DFT (PBEsol) run on ordered Hf0.4Zr0.2Ti0.4N [Imm2], (010) facet, 6.6 Å thick layer finished: density of states N(E) averaged over approximately EF ± 0.2 eV = 0.393 states/eV per atom
DFT (PBE) run on IrSi2Ti [P2_1/m], (001) facet, 12.0 Å thick layer finished: density of states N(E) averaged over approximately EF ± 0.2 eV = 0.581 states/eV per atom
revPBE run on MoNbW, (010)-cut slab, thickness: approx. 9 Å, indexing: ordered cell, substitution: Co for outermost Mo finished: density of states N(E) averaged over approximately EF ± 0.2 eV = 1.010 states/eV per atom, spin polarisation near the Fermi level = -1.24 %, max. atomic spin moment ms = 1.020 μB
optB88-vdW run on C2WZr [P-6m2], (11-20) facet, 9.1 Å thick layer finished: density of states N(E) averaged over approximately EF ± 0.2 eV = 0.619 states/eV per atom
DFT (PBEsol) run on TiAl [Pmmm], (110) surface, 4.7 Å film finished: density of states N(E) averaged over approximately EF ± 0.2 eV = 1.322 states/eV per atom
PBE+D3(BJ) run on HfS4V [C2/m], two-dimensional crystal, 2-layer finished: density of states N(E) averaged over approximately EF ± 0.2 eV = 0.441 states/eV per atom, spin polarisation near the Fermi level = 89.27 %, max. atomic spin moment ms = 0.931 μB
WC run on TaNbC2 [R-3m], (11-20) surface, 9.4 Å film finished: density of states N(E) averaged over approximately EF ± 0.2 eV = 0.377 states/eV per atom
DFT (PBEsol) run on AlCoRhTi [P4mm], (110) facet, 8.5 Å thick layer (remark: doubtful) finished: density of states N(E) averaged over approximately EF ± 0.2 eV = 0.358 states/eV per atom
MS2 run on hcp titanium, (0001) facet, 9.2 Å thick layer finished: density of states N(E) averaged over approximately EF ± 0.2 eV = 1.559 states/eV per atom
DFT (PBE) run on rocksalt lanthanum monophosphide, (110) facet, 12.7 Å thick layer (remark: doubtful) finished: density of states N(E) averaged over approximately EF ± 0.2 eV = 0.171 states/eV per atom
DFT (PBEsol) run on Ge2SbV [R3m] finished: density of states N(E) averaged over approximately EF ± 0.2 eV = 0.748 states/eV per atom, ⟨vF⟩ = 2.485 10⁵ m/s
DFT (PBEsol) run on WMo [Cmmm], (010) surface, 8.9 Å film finished: density of states N(E) averaged over approximately EF ± 0.2 eV = 0.812 states/eV per atom
DFT (PBEsol) run on HfSn [R-3m], (11-20) facet, 9.6 Å thick layer finished: density of states N(E) averaged over approximately EF ± 0.2 eV = 0.778 states/eV per atom
DFT (PBE) run on AgCu2Sn [Pmn2_1], (100) facet, 6.7 Å thick layer finished: density of states N(E) averaged over approximately EF ± 0.2 eV = 0.381 states/eV per atom
DFT (PBE) run on dilithium cuprate (Li2CuO2) [Immm], (010) facet, 3.7 Å thick layer finished: density of states N(E) averaged over approximately EF ± 0.2 eV = 0.701 states/eV per atom
DFT (PBE) run on Co2IrNi [Pmmm], (110) facet, 6.3 Å thick layer (remark: not the ground state) finished: density of states N(E) averaged over approximately EF ± 0.2 eV = 1.443 states/eV per atom, spin polarisation near the Fermi level = -30.38 %, max. atomic spin moment ms = 1.817 μB
DFT (PBE) run on PdPt5Si3 [C2] finished: density of states N(E) averaged over approximately EF ± 0.2 eV = 0.284 states/eV per atom, VRH shear modulus G = 65.57 GPa, aggregate Young's modulus Y (VRH) = 177.2 GPa
DFT (PBEsol) run on ordered ZrSi0.5Ge0.5 [Pmn2_1] finished: density of states N(E) averaged over approximately EF ± 0.2 eV = 0.245 states/eV per atom
DFT-LDA run on ordered HfS0.5SeTe0.5 [Pm], two-dimensional crystal, number of layers: 1 (remark: doubtful) finished: density of states N(E) averaged over approximately EF ± 0.2 eV = 0.104 states/eV per atom
DFT (PBEsol) run on HfN2V [P-6m2], (11-20) facet, 8.8 Å thick layer finished: density of states N(E) averaged over approximately EF ± 0.2 eV = 0.548 states/eV per atom
DFT (PBE) run on AuIn2 [Fm-3m] finished: density of states N(E) averaged over approximately EF ± 0.2 eV = 0.349 states/eV per atom, ⟨vF⟩ = 11.33 10⁵ m/s
DFT (PBEsol) run on body-centered cubic molybdenum finished: density of states N(E) averaged over approximately EF ± 0.2 eV = 0.621 states/eV per atom, ⟨vF⟩ = 8.056 10⁵ m/s
DFT (PBE) run on lithium aluminide (LiAl), (110)-cut slab, thickness ~11 Å, Cd replacing the outermost Li atoms (remark: doubtful) finished: density of states N(E) averaged over approximately EF ± 0.2 eV = 0.331 states/eV per atom
rev-vdW-DF2 run on Mo2W [Fmmm] finished: density of states N(E) averaged over approximately EF ± 0.2 eV = 0.595 states/eV per atom, ⟨vF⟩ = 7.207 10⁵ m/s